Relaxed structures from a DFT study of these cases:
- an O vacancy with added H and F near the interface of amorphous Al2O3 on amorphous SiO2
- an O vacancy near the interface of amorphous Al2O3 on amorphous SiO2

They can include metastable forms and reference structures, such as a clean host or a free molecule. Learned potentials proposed many of the starting structures, and made any amorphous part.

A periodic cell (Al52FHO147Si35), relaxed in r2SCAN:
236
Lattice="11 0 0 0 11 0 0 0 24.3453" pbc="T T T"
Al 2.404 8.415 0.025
Al 5.367 0.993 0.125
Al 2.509 2.908 0.121
O 2.889 6.345 0.182
O 1.055 1.952 0.346
Si 7.13 7.416 0.267
Si 8.906 5.15 0.396
O 4.209 8.699 0.359
O 4.075 2.142 0.487
Al 6.004 4.811 0.563
O 2.407 10.296 0.574
Al 0.9 0.212 0.725
Al 10.523 2.799 0.83
O 7.658 4.342 1.115
O 9.451 1.523 1.169
O 6.059 6.534 1.173
Al 9.85 7.763 1.227
O 8.088 8.289 1.289
O 9.562 6.033 1.627
Al 3.85 10.012 1.605
O 5.155 0.191 1.735
O 2.654 3.698 1.748
O 1.854 8 1.665
Al 2.389 6.323 1.915
O 5.45 4.073 2.041
Al 4.179 2.926 2.16
O 10.932 3.526 2.386
O 0.638 10.857 2.471
Al 8.523 1.24 2.56
O 10.493 8.544 2.6
O 7.509 10.813 2.798
O 1.192 5.533 2.92
Al 5.428 6.767 2.913
Al 7.428 9.068 2.903
Al 1.261 9.183 2.854
Al 7.135 4.087 2.971
Al 10.332 5.138 2.966
O 5.809 8.45 2.972
O 7.106 2.252 3.096
Al 1.534 3.683 3.171
O 3.68 6.439 3.174
O 3.085 9.872 3.173
Al 5.945 0.849 3.263
O 4.439 1.992 3.628
O 8.77 4.361 3.649
Al 0.359 0.873 3.883
O 1.692 1.99 3.858
O 6.35 5.573 3.897
O 9.627 1.32 3.957
O 8.383 8.412 4.206
O 10.166 6.253 4.303
Al 10.197 7.987 4.33
O 2.758 4.076 4.425
O 1.011 8.512 4.463
Al 3.88 10.264 4.69
O 5.572 10.831 4.699
Al 3.008 5.767 4.776
Al 3.172 2.345 4.974
Al 9.121 5.153 5.296
Al 9.442 2.343 5.392
O 10.903 3.287 5.396
O 0.322 10.891 5.415
O 3.033 0.541 5.596
O 3.523 8.798 5.63
Al 6.213 5.916 5.722
O 4.386 5.706 5.814
O 7.994 6.329 5.947
O 8.377 3.597 6.021
Al 7.869 8.18 5.972
Al 1.815 8.329 5.972
O 1.968 6.588 6.141
O 6.063 7.69 6.121
O 10.017 8.375 6.156
O 8.025 10.067 6.21
Al 6.508 0.017 6.26
Al 9.794 10.407 6.369
Al 1.64 0.166 6.582
O 9.572 1.21 6.724
O 6.572 1.636 6.727
O 3.514 2.96 6.675
O 10.278 5.437 6.694
Al 4.7 8.468 6.885
Al 10.992 3.904 7.009
O 6.089 4.569 6.982
Al 7.132 3.173 7.162
Al 4.329 4.547 7.252
O 5.591 9.938 7.252
O 1.667 9.532 7.355
Al 9.791 6.89 7.518
O 1.268 1.447 7.712
O 1.545 4.234 7.685
Al 1.82 5.951 7.866
O 8.299 8.074 7.87
O 10.082 10.427 8.187
Al 10.5 1.31 8.335
Al 2.524 2.811 8.253
O 3.535 5.873 8.337
O 10.118 3.123 8.379
O 0.412 6.992 8.452
O 3.958 8.733 8.53
Al 8.636 9.645 8.713
O 8.865 5.862 8.841
O 7.399 3.418 8.958
O 4.25 3.603 8.956
Al 2.385 9.376 9.02
Al 5.613 9.598 9.009
O 7.24 10.46 9.262
Al 9.026 4.15 9.355
Al 7.838 7.186 9.461
O 4.979 0.118 9.707
O 6.225 7.976 9.699
Al 5.835 3.678 9.812
O 1.902 2.728 9.938
F 8.922 8.546 10.032
O 2.374 10.847 9.984
Al 3.696 5.341 10.135
O 1.72 5.457 10.146
O 10.802 1.014 10.173
Al 0.632 6.874 10.24
O 1.854 8.206 10.317
O 5.567 5.282 10.412
Al 6.597 0.669 10.488
Al 1.559 1.246 10.823
O 8.243 1.204 10.885
O 9.804 4.167 10.925
O 5.892 2.405 11.065
O 3.98 6.876 11.115
H 9.576 10.035 11.095
Al 3.975 10.822 11.116
Si 9.618 0.471 11.227
O 7.761 6.63 11.162
Al 5.859 6.942 11.225
Al 1.476 3.968 11.268
O 10.392 7.171 11.358
Si 2.906 7.977 11.628
O 3.285 4.157 11.674
O 3.652 9.325 11.891
O 5.776 10.913 11.92
O 3.056 0.99 12.069
O 0.915 2.374 12.196
O 7.59 3.936 12.193
Si 9.025 7.018 12.18
Si 9.154 4.287 12.414
Si 6.412 2.953 12.569
O 0.894 4.948 12.62
O 10.13 0.688 12.746
O 1.998 7.381 12.798
O 5.995 7.743 12.796
O 9.181 5.725 13.131
O 8.558 8.268 13.094
Si 10.779 2.047 13.348
O 5.293 3.865 13.297
Si 3.684 4.032 13.267
Si 6.068 0.237 13.481
O 6.832 1.682 13.48
O 9.717 3.223 13.457
Si 1.631 5.986 13.575
Si 3.22 1.11 13.704
Si 7.071 8.408 13.784
O 3.1 2.695 14.003
O 3.067 5.312 14.045
O 6.876 10.013 14.102
O 4.634 0.495 14.177
O 2.112 0.213 14.448
O 0.671 6.411 14.78
O 0.171 1.779 14.882
O 7.069 7.73 15.253
Si 1.065 0.651 15.607
Si 10.978 6.539 16.212
O 0.227 10.405 16.153
O 10.338 8.014 16.432
O 9.8 5.449 16.454
O 1.863 1.315 16.819
Si 6.874 7.851 16.846
O 5.4 7.298 17.225
O 1.137 6.31 17.304
O 7.088 9.43 17.297
Si 10.682 9.358 17.259
O 8.156 1.197 17.604
O 1.73 3.763 17.65
O 7.8 6.743 17.578
Si 8.844 5.534 17.769
O 3.212 8.342 17.91
O 8.198 4.028 17.969
Si 1.889 2.241 18.122
O 9.44 9.983 18.058
Si 7.96 10.598 18.075
Si 1.867 5.252 18.257
O 3.423 5.706 18.278
Si 4.224 7.128 18.285
O 0.721 9.005 18.429
Si 8.013 2.529 18.594
O 3.315 2.025 18.863
O 9.758 6.077 19.002
Si 2.212 9.009 18.983
O 0.757 1.746 19.197
O 6.525 2.295 19.23
O 2.631 10.526 19.244
O 7.283 10.773 19.55
O 1.12 5.216 19.706
O 4.73 7.285 19.836
Si 3.336 0.795 19.922
O 9.057 2.426 19.856
O 4.836 0.407 20.233
Si 6.337 0.958 20.152
Si 10.683 5.73 20.287
O 2.344 8.125 20.336
Si 0.802 1.405 20.799
O 9.727 4.7 21.078
Si 3.673 7.525 21.051
O 10.963 0.11 21.25
O 2.385 1.225 21.188
Si 9.586 3.13 21.233
O 0.016 6.818 21.398
O 0.083 2.609 21.593
O 6.636 1.348 21.662
O 3.373 6.193 21.899
O 4.315 8.618 22.054
O 9.934 8.97 22.098
O 8.574 2.831 22.453
Si 10.115 10.51 22.511
Si 0.026 7.877 22.603
O 8.68 0.216 22.717
Si 7.725 1.506 22.826
O 1.537 8.365 22.904
O 2.496 4.07 23.231
Si 3.435 5.366 23.284
Si 5.071 9.145 23.348
O 5.137 10.717 23.36
O 6.489 8.374 23.52
O 4.967 4.91 23.578
O 8.009 6.241 23.879
O 10.859 10.521 23.927
O 10.498 7.386 24.05
O 6.896 1.722 24.192
O 10.021 4.172 24.208

A periodic cell (Al52FHO147Si35), relaxed in r2SCAN:
236
Lattice="11 0 0 0 11 0 0 0 24.3453" pbc="T T T"
Al 2.401 8.394 0.046
Al 5.367 0.992 0.124
Al 2.504 2.902 0.148
O 2.884 6.334 0.202
Si 7.13 7.397 0.264
O 1.053 1.94 0.356
Si 8.905 5.133 0.404
O 4.207 8.692 0.361
O 4.078 2.142 0.493
Al 5.997 4.791 0.571
O 2.399 10.275 0.591
Al 0.898 0.201 0.734
Al 10.521 2.785 0.838
O 9.431 1.515 1.139
O 7.653 4.329 1.124
O 6.061 6.515 1.175
Al 9.84 7.747 1.234
O 8.082 8.273 1.285
O 9.571 6.013 1.63
Al 3.849 9.996 1.619
O 5.138 0.196 1.739
O 1.862 7.982 1.697
O 2.643 3.656 1.793
Al 2.382 6.299 1.938
O 5.441 4.057 2.052
Al 4.177 2.899 2.183
O 10.924 3.502 2.401
Al 8.505 1.22 2.529
O 0.621 10.852 2.477
O 10.489 8.533 2.601
O 7.489 10.797 2.779
O 1.202 5.491 2.949
Al 5.44 6.76 2.91
O 5.782 8.452 2.949
Al 7.414 9.051 2.902
Al 1.239 9.179 2.864
Al 7.123 4.079 2.977
Al 10.334 5.12 2.982
O 7.096 2.239 3.089
Al 1.518 3.636 3.221
O 3.7 6.394 3.171
O 3.067 9.882 3.184
Al 5.942 0.834 3.264
O 4.432 1.978 3.663
O 8.749 4.359 3.663
Al 0.319 0.843 3.908
O 9.597 1.309 3.92
O 1.678 1.946 3.911
O 6.343 5.569 3.911
O 8.357 8.341 4.174
O 10.157 6.257 4.298
Al 10.166 7.994 4.341
O 2.766 4.017 4.484
O 0.972 8.548 4.49
Al 3.867 10.291 4.688
O 5.554 10.838 4.704
Al 3.076 5.708 4.761
Al 3.177 2.318 5.03
O 10.86 3.253 5.343
Al 9.086 5.19 5.29
Al 9.389 2.308 5.356
O 0.233 10.861 5.433
O 3.015 0.542 5.646
O 3.555 8.817 5.623
Al 6.205 5.92 5.746
O 4.405 5.654 5.862
Al 1.865 8.304 5.938
O 7.966 6.335 5.982
O 1.974 6.553 5.961
Al 7.887 8.188 5.987
O 8.425 3.611 6.069
O 6.07 7.7 6.137
O 7.985 10.047 6.064
Al 6.545 0.044 6.232
O 9.903 8.36 6.185
Al 1.571 0.097 6.544
Al 9.676 10.349 6.493
O 9.5 1.186 6.705
O 6.59 1.672 6.688
O 10.237 5.464 6.685
O 3.533 2.958 6.876
Al 4.755 8.555 6.88
Al 10.814 3.874 6.951
O 6.136 4.588 7.035
Al 7.167 3.182 7.202
O 1.661 9.491 7.327
O 5.696 9.98 7.28
Al 4.383 4.574 7.397
O 1.39 4.176 7.572
Al 1.714 5.881 7.601
Al 9.806 6.918 7.597
O 1.162 1.351 7.683
Al 2.232 2.731 8.118
O 8.355 7.998 8.097
Al 10.399 1.218 8.317
O 3.316 5.809 8.281
O 0.516 6.965 8.271
O 9.927 10.443 8.29
O 10.142 3.034 8.386
O 4.007 8.769 8.473
O 7.532 3.413 8.972
O 9.018 5.772 8.952
Al 2.458 9.39 8.96
Al 5.791 9.594 9.012
O 4.601 4.085 9.244
Al 9.156 4.075 9.396
Al 7.655 6.868 9.417
Al 8.963 9.275 9.365
H 10.42 8.426 9.52
O 7.418 10.233 9.537
O 6.136 7.923 9.604
O 5.121 0.147 9.653
O 1.97 2.779 9.87
O 2.465 10.873 9.926
Al 6.174 3.96 9.982
Al 3.365 5.21 10.04
Al 0.543 7.106 10.081
O 10.893 1.04 10.195
O 1.532 5.498 10.203
O 1.99 8.178 10.22
O 6.619 5.641 10.419
Al 6.687 0.656 10.459
O 8.428 7.807 10.73
Al 1.668 1.29 10.793
O 8.305 1.335 10.755
O 9.982 4.072 10.967
O 4.052 6.637 10.996
Al 4.07 10.8 11.029
O 5.982 2.514 11.073
Al 5.79 7.11 11.148
F 9.569 10.081 11.069
Si 9.665 0.697 11.215
Al 1.273 4.061 11.304
Si 3.032 7.868 11.477
O 10.819 7.394 11.636
O 3.961 9.145 11.574
O 3.163 4.165 11.666
O 5.805 0.006 11.918
O 3.069 0.883 12.051
Si 9.296 7.423 12.075
O 0.945 2.416 12.199
O 7.716 3.846 12.259
Si 9.221 4.408 12.391
Si 6.437 2.975 12.599
O 0.859 5.023 12.721
O 8.968 5.95 12.678
O 6.267 7.729 12.692
O 10.012 0.908 12.759
O 2.273 7.393 12.792
Si 3.672 4.04 13.221
O 5.3 3.97 13.191
O 8.771 8.413 13.253
Si 10.796 2.204 13.381
Si 6.064 0.247 13.496
O 9.864 3.494 13.546
O 6.771 1.72 13.567
Si 1.696 6.067 13.576
Si 3.232 1.068 13.685
Si 7.223 8.441 13.781
O 3.19 2.658 13.951
O 3.072 5.282 14.07
O 6.906 10.031 14.078
O 4.609 0.392 14.179
O 2.075 0.231 14.425
O 0.757 6.6 14.766
O 0.177 1.839 14.891
O 7.084 7.743 15.232
Si 1.059 0.691 15.604
Si 0.032 6.611 16.193
O 0.203 10.466 16.163
O 9.86 5.498 16.396
O 10.351 8.06 16.454
O 1.889 1.343 16.801
Si 6.911 7.86 16.831
O 5.443 7.314 17.24
O 1.176 6.342 17.29
O 7.139 9.439 17.277
Si 10.7 9.402 17.277
O 7.842 6.742 17.538
O 8.187 1.208 17.583
O 1.733 3.785 17.64
Si 8.903 5.546 17.72
O 8.267 4.032 17.914
O 3.253 8.355 17.918
Si 1.902 2.263 18.111
O 9.468 10.008 18.104
Si 7.985 10.615 18.071
Si 1.893 5.275 18.244
O 3.455 5.713 18.257
Si 4.257 7.133 18.29
O 0.763 9.04 18.417
Si 8.05 2.546 18.565
O 3.326 2.052 18.852
O 9.804 6.082 18.963
Si 2.248 9.026 18.984
O 0.772 1.753 19.181
O 6.558 2.327 19.2
O 2.667 10.542 19.242
O 7.287 10.798 19.532
O 1.154 5.246 19.698
O 9.079 2.44 19.838
O 4.74 7.269 19.85
Si 3.353 0.824 19.913
Si 6.357 0.997 20.132
O 4.856 0.451 20.219
Si 10.707 5.745 20.269
O 2.359 8.134 20.335
Si 0.814 1.418 20.788
O 9.742 4.714 21.049
Si 3.676 7.521 21.059
O 10.979 0.124 21.243
O 2.397 1.248 21.176
Si 9.6 3.145 21.218
O 0.02 6.83 21.39
O 6.653 1.379 21.642
O 0.097 2.626 21.577
O 3.366 6.193 21.914
O 4.318 8.619 22.055
O 9.947 8.981 22.088
O 8.587 2.847 22.438
Si 10.125 10.521 22.503
Si 0.027 7.881 22.605
O 8.69 0.232 22.7
Si 7.735 1.522 22.815
O 1.542 8.351 22.919
O 2.486 4.066 23.259
Si 3.428 5.361 23.299
Si 5.072 9.137 23.353
O 5.152 10.709 23.364
O 6.484 8.352 23.518
O 4.961 4.902 23.585
O 8.012 6.222 23.882
O 10.865 10.527 23.919
O 10.486 7.392 24.049
O 6.892 1.731 24.175
O 10.021 4.157 24.215

A periodic cell (Al52FHO147Si35, charge +2), relaxed in HSE06:
236
Lattice="11 0 0 0 11 0 0 0 24.3453" pbc="T T T"
Al 5.304 1.007 0.093
Al 2.345 8.339 0.054
Al 2.44 2.892 0.181
O 2.845 6.321 0.243
O 0.998 1.919 0.324
Si 7.088 7.409 0.305
Si 8.844 5.129 0.441
O 4.142 8.692 0.377
O 4.034 2.166 0.515
Al 5.928 4.82 0.579
O 2.29 10.244 0.576
Al 0.802 0.188 0.683
Al 10.481 2.784 0.792
O 9.426 1.487 1.11
O 7.569 4.335 1.157
O 5.997 6.535 1.203
Al 9.823 7.687 1.285
O 8.059 8.23 1.357
Al 3.75 10.037 1.552
O 5.064 0.197 1.716
O 9.516 5.953 1.7
O 1.819 7.964 1.722
O 2.54 3.591 1.862
Al 2.342 6.294 1.969
O 5.348 4.089 2.074
Al 4.101 2.904 2.2
Al 8.409 1.187 2.412
O 10.874 3.473 2.373
O 0.613 10.886 2.465
O 10.464 8.567 2.608
O 7.411 10.791 2.738
Al 1.218 9.198 2.842
Al 6.997 4.069 2.948
Al 5.392 6.757 2.925
Al 7.387 9.053 2.895
O 7.026 2.22 3.046
O 1.16 5.497 2.987
Al 10.338 5.071 3.054
O 5.797 8.416 3.071
Al 5.871 0.825 3.208
O 3.659 6.401 3.212
O 3.04 9.89 3.154
Al 1.434 3.684 3.326
O 4.358 1.948 3.663
O 8.611 4.197 3.725
Al 0.273 0.867 3.852
O 9.506 1.291 3.868
O 6.307 5.574 3.936
O 1.531 2.032 4.111
O 9.985 6.363 4.192
O 8.382 8.59 4.252
Al 10.175 8.074 4.359
O 2.813 4.034 4.513
O 0.957 8.597 4.505
Al 9.317 2.839 4.737
Al 3.841 10.273 4.65
O 5.538 10.861 4.696
Al 3.077 5.728 4.806
O 10.722 3.954 4.88
Al 3.141 2.316 5.051
Al 9.267 5.319 5.375
O 0.199 10.864 5.371
O 2.98 0.499 5.628
O 3.548 8.787 5.59
Al 6.215 5.928 5.744
Al 7.99 8.125 5.929
Al 1.859 8.261 5.929
O 4.384 5.848 5.969
O 1.881 6.52 5.953
O 7.992 6.309 6.052
Al 6.471 0.113 6.196
Al 9.651 0.217 6.167
O 10.022 1.902 6.229
O 8.616 3.793 6.206
O 6.181 7.747 6.177
O 9.85 8.113 6.211
O 8.097 10.235 6.351
Al 1.546 0.029 6.528
O 6.891 1.69 6.61
Al 10.53 3.599 6.775
O 10.415 5.467 6.83
Al 4.767 8.526 6.81
O 3.56 2.923 6.873
O 6.072 4.504 6.895
Al 7.249 3.258 7.178
O 5.622 10.028 7.222
O 1.187 3.888 7.309
O 1.65 9.429 7.332
Al 4.313 4.573 7.368
Al 1.294 5.667 7.437
Al 9.771 6.932 7.638
O 1.269 1.236 7.754
O 9.872 10.926 7.957
Al 2.229 2.728 8.079
O 2.941 5.477 8.227
O 8.415 8.15 8.214
Al 8.46 9.914 8.185
O 4.029 8.714 8.436
O 10.092 3.017 8.497
O 0.401 6.985 8.454
Al 10.682 1.37 8.58
O 8.917 5.853 8.941
O 7.52 3.493 8.957
Al 2.456 9.297 8.965
Al 5.622 9.672 8.979
O 4.653 4.183 9.213
O 7.262 10.508 9.246
Al 9.133 4.152 9.411
Al 7.628 6.988 9.455
O 4.992 0.167 9.704
O 6.191 8.116 9.732
O 1.944 2.671 9.855
Al 6.196 4.048 9.989
Al 3.305 5.103 10.008
O 2.434 10.718 10.016
Al 0.682 6.862 10.185
O 2.009 8.068 10.23
O 10.914 0.878 10.282
O 1.508 5.327 10.302
O 6.588 5.748 10.385
Al 6.6 0.766 10.453
O 8.293 1.221 10.834
Al 1.705 1.187 10.85
F 9.483 9.922 10.933
O 6.008 2.539 11.032
O 9.941 4.128 10.973
O 4.035 6.556 10.959
O 8.333 7.653 10.992
H 8.207 8.611 11.002
Al 4.05 10.698 11.116
Si 9.622 0.483 11.239
Al 5.736 7.164 11.192
Al 1.304 3.929 11.415
O 10.749 7.41 11.51
Si 3.03 7.768 11.503
O 4.002 9.015 11.607
O 3.164 4.054 11.69
O 5.817 10.969 11.901
O 3.072 0.8 12.107
O 0.919 2.294 12.207
O 7.67 3.933 12.225
Si 9.38 7.303 12.292
Si 9.228 4.32 12.429
Si 6.452 2.974 12.587
O 6.283 7.719 12.738
O 10.053 0.668 12.763
O 0.846 4.909 12.8
O 2.217 7.269 12.768
O 9.137 5.847 12.889
O 5.298 3.92 13.193
Si 3.678 3.965 13.252
Si 10.765 2.005 13.379
O 8.801 8.342 13.368
Si 6.11 0.228 13.483
O 6.814 1.702 13.504
O 9.778 3.256 13.48
Si 1.689 5.965 13.645
Si 3.256 1.001 13.748
Si 7.217 8.41 13.862
O 3.197 2.591 13.976
O 6.971 10.022 14.049
O 3.087 5.215 14.087
O 4.667 0.362 14.181
O 2.124 0.144 14.479
O 0.741 6.539 14.794
O 0.174 1.7 14.88
O 7.028 7.733 15.292
Si 1.079 0.598 15.645
Si 0.011 6.546 16.237
O 0.233 10.379 16.202
O 9.826 5.448 16.41
O 10.35 8.001 16.477
O 1.902 1.315 16.795
Si 6.865 7.807 16.905
O 1.159 6.252 17.307
O 5.407 7.229 17.28
Si 10.681 9.338 17.317
O 7.086 9.38 17.343
O 8.131 1.148 17.587
O 7.819 6.686 17.559
O 1.65 3.707 17.693
Si 8.866 5.477 17.737
O 8.222 3.97 17.899
O 3.185 8.214 17.923
Si 1.86 2.187 18.14
O 9.431 9.96 18.094
Si 7.948 10.567 18.107
Si 1.857 5.191 18.285
O 3.425 5.598 18.283
Si 4.212 7.024 18.316
O 0.724 8.981 18.472
Si 8.002 2.491 18.563
O 3.273 2.011 18.902
O 9.767 5.992 18.984
Si 2.232 8.96 18.982
O 2.712 10.471 19.129
O 0.726 1.596 19.155
O 6.513 2.282 19.202
O 7.267 10.772 19.57
O 1.122 5.205 19.733
O 9.039 2.387 19.825
Si 3.318 0.734 19.901
O 4.693 7.184 19.87
Si 6.314 0.965 20.146
O 4.822 0.401 20.239
Si 10.664 5.671 20.298
O 2.352 8.144 20.375
Si 0.751 1.286 20.765
O 9.711 4.63 21.076
Si 3.65 7.482 21.077
O 10.847 0.048 21.244
O 2.322 1.057 21.16
Si 9.59 3.057 21.205
O 10.964 6.752 21.426
O 0.099 2.549 21.519
O 6.59 1.379 21.658
O 3.296 6.175 21.946
O 4.329 8.55 22.079
O 9.864 8.879 22.128
O 8.632 2.702 22.453
Si 10.014 10.429 22.501
Si 10.958 7.798 22.639
O 8.558 0.09 22.71
Si 7.694 1.441 22.813
O 1.462 8.292 22.953
O 2.416 4.067 23.313
Si 3.367 5.35 23.321
Si 5.021 9.136 23.372
O 5.023 10.709 23.375
O 4.899 4.896 23.601
O 6.459 8.418 23.609
O 7.941 6.218 23.933
O 10.757 10.48 23.916
O 10.431 7.306 24.095
O 6.87 1.665 24.192
O 9.927 4.151 24.215

A periodic cell (Al52FHO147Si35, charge +2), relaxed in HSE06:
236
Lattice="11 0 0 0 11 0 0 0 24.3453" pbc="T T T"
Al 5.313 1.009 0.106
Al 2.355 8.337 0.066
Al 2.452 2.894 0.194
O 1.009 1.922 0.349
O 2.857 6.315 0.253
Si 7.094 7.399 0.298
O 4.152 8.69 0.38
O 4.044 2.168 0.531
Si 8.853 5.12 0.457
Al 5.948 4.814 0.602
O 2.302 10.241 0.599
Al 0.817 0.19 0.712
Al 10.492 2.78 0.822
O 9.437 1.489 1.155
O 7.587 4.331 1.192
O 6.013 6.532 1.214
Al 9.827 7.689 1.28
O 8.068 8.238 1.33
Al 3.772 10.028 1.571
O 5.082 0.197 1.725
O 9.524 5.955 1.711
O 1.842 7.959 1.735
O 2.555 3.607 1.868
Al 2.359 6.288 1.982
O 5.366 4.097 2.103
Al 4.114 2.915 2.212
O 10.884 3.479 2.399
Al 8.436 1.195 2.469
O 0.613 10.888 2.49
O 10.491 8.551 2.6
O 7.432 10.798 2.749
Al 1.233 9.199 2.849
Al 5.411 6.769 2.938
Al 7.393 9.058 2.872
Al 7.01 4.08 2.983
O 1.173 5.495 3.001
O 5.793 8.439 3.042
O 7.048 2.229 3.085
Al 10.351 5.075 3.06
Al 5.886 0.829 3.222
O 3.68 6.402 3.221
O 3.048 9.893 3.166
Al 1.454 3.682 3.337
O 4.374 1.956 3.667
O 8.622 4.211 3.779
Al 0.285 0.872 3.884
O 9.524 1.313 3.933
O 6.337 5.604 3.966
O 1.557 2.031 4.112
O 10.031 6.338 4.225
O 8.395 8.502 4.178
Al 10.185 8.059 4.353
O 2.833 4.041 4.52
O 0.96 8.605 4.51
Al 3.858 10.285 4.657
O 5.543 10.87 4.695
Al 9.289 2.83 4.808
Al 3.104 5.735 4.816
O 10.727 3.872 4.947
Al 3.166 2.321 5.058
Al 9.244 5.336 5.396
O 0.199 10.881 5.401
O 2.995 0.508 5.63
O 3.558 8.796 5.593
Al 6.248 5.982 5.78
O 1.899 6.528 5.949
Al 1.873 8.269 5.925
Al 8 8.266 5.899
O 4.409 5.873 5.981
O 8.027 6.381 6.117
O 8.068 10.213 6.141
Al 6.52 0.113 6.19
Al 9.611 0.086 6.216
O 8.624 3.793 6.247
O 6.201 7.8 6.182
O 9.846 8.164 6.21
Al 1.565 0.036 6.528
O 9.982 1.814 6.45
O 6.876 1.715 6.607
Al 10.536 3.638 6.802
O 10.422 5.491 6.825
Al 4.781 8.566 6.815
O 3.586 2.944 6.868
O 6.097 4.545 6.925
Al 7.239 3.264 7.207
O 5.595 10.084 7.218
O 1.205 3.901 7.303
O 1.67 9.434 7.332
Al 4.329 4.595 7.369
Al 1.299 5.68 7.425
Al 9.752 6.954 7.625
O 1.3 1.249 7.747
O 9.875 10.833 7.996
Al 2.251 2.741 8.065
O 2.941 5.485 8.232
Al 10.613 1.422 8.362
O 0.405 6.993 8.44
O 8.555 8.18 8.4
O 10.131 3.104 8.531
O 4.054 8.722 8.454
Al 8.713 9.846 8.821
O 7.519 3.508 8.988
O 8.924 5.856 8.969
Al 2.471 9.297 8.954
Al 5.653 9.728 8.957
O 4.651 4.183 9.214
O 7.244 10.588 9.255
Al 9.133 4.172 9.446
Al 7.683 7.006 9.543
O 4.98 0.193 9.726
O 6.237 8.167 9.737
O 2.033 2.708 9.847
Al 6.188 4.092 9.995
Al 3.28 5.066 9.999
O 2.436 10.703 10.027
O 10.921 0.98 10.147
Al 0.669 6.857 10.162
O 1.988 8.081 10.227
O 1.492 5.325 10.318
O 6.538 5.796 10.405
Al 6.578 0.818 10.468
F 9.489 9.99 10.555
Al 1.722 1.206 10.781
O 8.295 1.266 10.819
O 3.98 6.542 10.946
O 9.922 4.154 11.015
Si 9.667 0.569 11.104
O 6.035 2.598 11.068
Al 5.62 7.233 11.127
O 8.354 7.598 11.118
Al 4.054 10.681 11.128
Al 1.313 3.926 11.429
O 10.771 7.431 11.506
Si 2.988 7.759 11.496
H 7.569 7.936 11.643
O 4.036 8.963 11.584
O 3.167 4.062 11.714
O 5.825 10.993 11.918
O 3.078 0.784 12.114
O 0.922 2.27 12.164
O 7.666 4.032 12.325
Si 9.446 7.287 12.353
Si 9.252 4.327 12.488
O 10.112 0.572 12.631
Si 6.467 3.03 12.625
O 6.395 7.846 12.615
O 0.859 4.878 12.831
O 2.208 7.269 12.781
O 9.272 5.839 13.015
O 5.286 3.927 13.25
Si 10.77 1.922 13.319
Si 3.667 3.967 13.278
O 9.769 3.159 13.449
O 8.849 8.333 13.433
Si 6.139 0.272 13.49
O 6.851 1.738 13.509
Si 1.687 5.96 13.662
Si 3.271 1 13.75
Si 7.26 8.471 13.872
O 3.168 2.589 13.982
O 3.086 5.224 14.115
O 7.021 10.075 14.057
O 4.7 0.402 14.195
O 2.178 0.113 14.507
O 0.145 1.572 14.814
O 0.728 6.552 14.791
O 6.944 7.748 15.25
Si 1.091 0.55 15.637
Si 0.002 6.537 16.237
O 0.286 10.313 16.214
O 9.834 5.422 16.406
O 10.319 7.979 16.492
O 1.844 1.342 16.782
Si 6.846 7.811 16.879
O 1.165 6.259 17.294
O 5.394 7.249 17.285
Si 10.681 9.308 17.332
O 7.102 9.38 17.304
O 7.808 6.676 17.491
O 8.128 1.152 17.576
O 1.657 3.723 17.696
Si 8.855 5.474 17.72
O 8.204 3.972 17.891
O 3.182 8.243 17.948
Si 1.844 2.198 18.135
O 9.436 9.972 18.081
Si 7.949 10.569 18.086
Si 1.853 5.207 18.287
O 3.42 5.62 18.297
Si 4.206 7.046 18.332
O 0.7 8.932 18.503
Si 7.992 2.492 18.557
O 3.268 1.994 18.867
O 9.741 6.013 18.968
Si 2.208 8.954 19.014
O 0.717 1.629 19.169
O 6.505 2.272 19.195
O 2.645 10.476 19.175
O 7.254 10.757 19.543
O 1.1 5.228 19.724
O 9.032 2.397 19.816
Si 3.303 0.744 19.9
O 4.701 7.197 19.881
Si 6.304 0.948 20.131
O 4.809 0.388 20.212
Si 10.642 5.697 20.284
O 2.348 8.123 20.393
Si 0.754 1.319 20.78
O 9.694 4.65 21.057
Si 3.657 7.481 21.093
O 2.333 1.12 21.163
Si 9.568 3.079 21.197
O 10.885 0.059 21.266
O 10.942 6.779 21.411
O 0.07 2.566 21.533
O 6.588 1.341 21.643
O 3.324 6.17 21.961
O 4.32 8.567 22.083
O 9.869 8.905 22.145
O 8.582 2.75 22.428
Si 10.037 10.452 22.52
Si 10.954 7.806 22.642
O 8.592 0.139 22.717
Si 7.685 1.462 22.801
O 1.461 8.284 22.969
O 2.431 4.062 23.318
Si 3.385 5.343 23.337
Si 5.029 9.135 23.376
O 5.045 10.708 23.386
O 4.914 4.885 23.626
O 6.458 8.394 23.592
O 7.941 6.194 23.939
O 10.772 10.49 23.939
O 10.42 7.293 24.088
O 6.862 1.692 24.177
O 9.932 4.137 24.232
